Simulation summary

AuAgCuIn [P3m1], neutral missing silver atom, 36-atom cell, μ$_{i}$ = μ$_{i}$(pure element) by BEEF-vdW (remark: doubtful: it includes the strain energy of another functional's geometry) -> defect formation energy 0.5 eV
BaCoTaO$_{5}$(0 1 0) surface [C2/c], d$_{slab}$ = 9.5 Å by HSE03 -> calculated energy band gap 2.3 eV
vanadium(IV) selenide [C2/m] by DFT-LDA -> near-Fermi-level density of states (DOS, window half-width ≈ 0.4 eV) 0.653 states/eV per atom
Ca$_{2}$PtAl$_{3}$ [P6$_{3}$/mmc], neutral interstitial boron, 36-atom cell, μ$_{i}$ = μ$_{i}$(pure element) by GGA-PBEsol -> defect formation energy 1.9 eV
Hf2Ir2Co2ZnIn [P-4m2] by PET-OMat-S (machine-learned potential) -> V/N 16 Å³/atom
Rh$_{2}$NiAl(1 1 0) surface [Fm-3m], d$_{slab}$ = 8.3 Å by HSE (remark: doubtful: it includes the strain energy of another functional's geometry) -> E$_{surf}$ 1.8 J/m²
Y$_{5}$CS$_{5}$ [C2/m] by r²SCAN+SOC -> near-Fermi-level density of states (DOS, window half-width ≈ 0.4 eV) 0.200 states/eV per atom
Fe$_{5}$Ni$_{3}$B$_{4}$ [Amm2] by GGA-PBEsol -> V/N 9 Å³/atom
K$_{2}$BaThS$_{4}$ [P2/m], substitutional niobium on the thorium site, 1 out of 4 by GGA-PBEsol -> total spin magnetic moment of the cell 1 Bohr magnetons, largest on-site spin moment 0.595 Bohr magnetons
Pt$_{2}$NiAl$_{4}$(10-10) surface [R-3m], d$_{slab}$ = 4.8 Å by HISS (remark: doubtful: it includes the strain energy of another functional's geometry) -> E$_{surf}$ 1.8 J/m²
TaCrGaC [P-6m2], neutral missing chromium atom, 32-atom cell, μ$_{i}$ = μ$_{i}$(pure element) by GGA-PBEsol -> defect formation energy 1.9 eV
ZrCo$_{2}$Ni$_{4}$(1 0 1) surface [I4/mmm], d$_{slab}$ = 11.0 Å by BEEF-vdW -> vacuum work function 5.0 eV
TiCoNi$_{2}$ [P4/mmm], substitutional iridium on the cobalt site, 1 out of 8 by r²SCAN -> near-Fermi-level density of states (DOS, window half-width ≈ 0.4 eV) 0.433 states/eV per atom, spin polarization near the Fermi level -76.55 %, total spin magnetic moment of the cell 6.686 Bohr magnetons, largest on-site spin moment 1.135 Bohr magnetons
Cu2Sb3 [R-3c], (10-11) surface, 8.4 Å film by HSE -> near-Fermi-level density of states (DOS, window half-width ≈ 0.2 eV) 0.364 states/eV per atom
GeSi$_{4}$C$_{2}$ [Cm], substitutional aluminum on the silicon site (site 5 of 8), 1 out of 24 by DFT-LDA (remark: doubtful: it includes the strain energy of another functional's geometry) -> energy of substitution 0.7 eV
FePt4 [I4/m], (100) surface, 6.1 Å film by HSE12s -> net spin moment 1.1 μ_B/atom
LiTaCoAl [F-43m], neutral tantalum antisite on the lithium site, periodic cell with 32 atoms by r²SCAN -> mean radial displacement of the defect's first coordination shell (positive outward) 0.069 Å, largest host-atom relaxation distance 0.075 Å
La$_{2}$Y$_{4}$Sn$_{3}$O$_{2}$ [I4/mmm] by r²SCAN -> lattice constant a 4.700 Å, unit-cell edge length c 25.70 Å
Sc$_{2}$TiO$_{5}$ [Cmcm] by SevenNet-0 (machine-learned potential) -> formation energy from the elements -3.4 eV/atom
WPt$_{2}$(0 0 1) surface [Cmcm], d$_{slab}$ = 4.5 Å by r²SCAN -> near-Fermi-level density of states (DOS, window half-width ≈ 0.2 eV) 0.788 states/eV per atom
Zr$_{3}$Cu$_{4}$Al$_{2}$(0 0 1) surface [C2/m], d$_{slab}$ = 14.1 Å by MACE-MPA-0 (machine-learned potential) -> E$_{surf}$ 1.4 J/m²
Sc$_{3}$MgO [Pm-3m] by r²SCAN -> compression modulus 90 GPa
ZrTiMoCu [F-43m] by vdW-DF2 -> near-Fermi-level density of states (DOS, window half-width ≈ 0.4 eV) 0.851 states/eV per atom
K$_{2}$NaInBr$_{4}$ [P2/m], neutral interstitial oxygen, periodic cell with 32 atoms by HSE -> calculated largest eigenvalue gap in the neighborhood of the Fermi level 2.948 eV, calculated occupied-unoccupied gap 2.948 eV
Cr$_{3}$Si$_{4}$ [I4/mmm] by PET-OMat-S (machine-learned potential) -> compression modulus 197 GPa
Cu3BiSe4 [Pmn21], (010) surface, 13.7 Å film by DFT-LDA -> vacuum work function 5.0 eV
Ga3PSb2 [Pmm2], Zn substituting for Ga (site 2 of 4), 1 in 12 by HSE -> calculated largest eigenvalue gap in the neighborhood of the Fermi level 0.727 eV, calculated occupied-unoccupied gap 0.000 eV
InGaAlP$_{3}$ [Pm], substitutional silicon on the gallium site (site 1 of 2), 1 out of 4 by vdW-DF-C09 (remark: doubtful: it includes the strain energy of another functional's geometry) -> energy of substitution 1.2 eV
ScIrAu$_{2}$ [P4/mmm], neutral iridium antisite on the gold site, 32-atom cell, μ$_{i}$ = μ$_{i}$(pure element) by HSE (remark: doubtful: it includes the strain energy of another functional's geometry) -> defect formation energy -0.1 eV
Mg$_{2}$RhIn$_{3}$ [Pmma], neutral magnesium antisite on the indium site (8-fold site), 24-atom cell, μ$_{i}$ = μ$_{i}$(pure element) by SCAN (remark: doubtful: it includes the strain energy of another functional's geometry) -> defect formation energy 0.2 eV
Li$_{2}$Cu$_{2}$TiS$_{4}$(0 0 1) surface [I-42m], d$_{slab}$ = 11.2 Å by r²SCAN+rVV10 -> ionisation energy 3.8 eV
InAl$_{5}$N$_{5}$P [Cm], neutral missing nitrogen atom (site 4 of 5), 36-atom cell, μ$_{i}$ = μ$_{i}$(pure element) by GGA-PBEsol -> defect formation energy 2.4 eV